First-principles data

a-(SiO2)0.75(P2O5)0.188(Al2O3)0.063 by r2SCAN+rVV10 (remark: a learned potential made the glass; this method failed its lab check; its conductivities tend to be low) -> AF thermal conductivity at 600 K 1.03 W/m·K
a-B67H24N9 (1.426 g/cm3) by r2SCAN+rVV10 (remark: a learned potential made the glass) -> pressure P -1.2 GPa
amorphous O-In-Ga-Zn (14.3 at.% In, 14.3 at.% Ga and 14.3 at.% Zn, balance O), Pt at an interstitial site by HSE06 (remark: this method failed its lab check; a learned potential made the glass) -> site-to-site standard deviation of the ε(+3/+2) transition level relative to the valence band maximum 0.22 eV, site-to-site standard deviation of the ε(+1/0) transition level relative to the valence band maximum 0.29 eV, site-to-site standard deviation of the ε(+2/0) transition level relative to the valence band maximum 0.27 eV
a-Si74C26 (2.487 g/cm3) by r2SCAN+rVV10 (remark: a learned potential made the glass) -> pressure P -3.7 GPa